Simulation summary

With PBEsol+DMFT, we obtain for orthorhombic RuB2 a long-time d-shell moment in the paramagnet (maximum over sites) of 0.040 μ_B, a largest instantaneous d-shell magnetic moment of 1.502 μ_B and a mass enhancement factor of 1.071.
Calculations on MgCd2WO6 (R3, No. 146) (under +3% shear between [0001] and [11-20]) with DFT (PBEsol) yield a softest optical mode frequency at q = 0 (negative if unstable) of 40.45 cm^-1, a mean electronic dielectric constant ε∞ of 5.524 and a direction-averaged n(0) of 2.350.
With HSE06 hybrid DFT, we obtain for Ge2Si (I-4m2) a computed band gap of 1.1 eV.
Calculations on Sr2Ca2As2S (I4/mmm, No. 139) with GLLB-SC yield a CBM effective mass of 0.19 m_e.
With PET-OMAD-S (machine-learned potential), we obtain for In2AuBi3 (Cm, No. 8) a ΔHf of 0.0 eV/atom.
With DFT (PBEsol), we obtain for FeNi5 (P-62m, No. 189) a transverse acoustic velocity vT in polycrystalline form of 3.221 km/s and a Debye temperature from elastic constants of 489.8 K.
With r2SCAN+D3(BJ), we obtain for Sn2PdTeS4Se (P1, No. 1) (remark: doubtful) a CBM effective mass of 0.74 m_e.
Calculations on Cd4S2SeTe (I-4, No. 82) with v2-sregTM yield a CBM effective mass of 0.11 m_e.
With DFT-LDA, we obtain for In3P2As (Imm2, No. 44) a bulk elastic modulus of 68 GPa.
With DFT (PBEsol), we obtain for Ti3InO (Pm-3m) a density of states within about 0.4 eV of the Fermi energy of 1.179 states/eV per atom, a spin polarization ratio near the Fermi energy of 6.21 % and a maximum site-projected spin moment of 0.344 μ_B.
Calculations on YScCu2Ga2 (P-3m1, No. 164) (under 3 GPa pressure) with PET-OMAD-S (machine-learned potential) yield a V/N of 17 Å³ per atom.
Calculations on Al2Cl2I3Br (P1, No. 1) with HSE06+D3(BJ) yield a bulk elastic modulus of 20 GPa.
Calculations on Ta3Ru2In3 (P-62m, No. 189) with r2SCAN+D3(BJ)+SOC yield a V/N of 18 Å³ per atom.
With DFT (PBEsol), we obtain for TiRe3S5Te3 (P3m1, No. 156) a density of states within about 0.4 eV of the Fermi energy of 0.805 states/eV per atom.
With r2SCAN+SOC, we obtain for MgRh2Zn (Fm-3m) a V/N of 14 Å³ per atom.
Calculations on TaW2 (Cmmm, No. 65) with BLYP yield a density of states within about 0.2 eV of the Fermi energy of 0.432 states/eV per atom.
Calculations on ZrSn2S3Se3 (P3m1, No. 156) (uniaxial strain ε = +1.5% along [11-20]) with rVV10 yield a V/N of 25 Å³ per atom.
Calculations on Cd2Zn4S3Se3 (P3m1) (+1% biaxial strain in the (10-10) plane) with Stillinger-Weber (force field) yield an energy difference ΔE with respect to the unstrained lattice of 1.791 meV per atom and a mean in-plane stress σ∥ (positive = tensile) of 1.262 GPa.
With r2SCAN meta-GGA, we obtain for CuP2 (P2_1/c, No. 14) a computed direct band gap of 1.016 eV.
Calculations on V2Al (I4/mmm, No. 139) with DFT (PBEsol) yield a density of states within about 0.2 eV of the Fermi energy of 0.895 states/eV per atom, an average Fermi velocity of 2.822 10⁵ m/s, a polycrystalline shear modulus in the Voigt-Reuss-Hill approximation of 98.72 GPa, an aggregate Young's modulus Y (VRH) of 245.5 GPa, an elastic constant C11 of 256.4 GPa and an elastic constant C12 of 135.9 GPa.
Calculations on Fr2LuAgBr6 (Fm-3m, No. 225) with r2SCAN meta-GGA yield a CBM effective mass of 0.28 m_e.
With HSE06 hybrid DFT, we obtain for spinel TiS2 (under biaxial strain of -1.5% in the (110) plane) an energy difference ΔE with respect to the unstrained lattice of 4.322 meV per atom and a mean in-plane stress σ∥ (positive = tensile) of -1.972 GPa.
Calculations on InGaAl2P3As (Cm, No. 8) with HSE12s yield a computed direct band gap of 2.272 eV.
Calculations on Mo3Rh (Pm-3n, No. 223) (at the lattice parameters of Nb3Rh) with DFT (PBEsol) yield a density of states within about 0.2 eV of the Fermi energy of 1.489 states/eV per atom.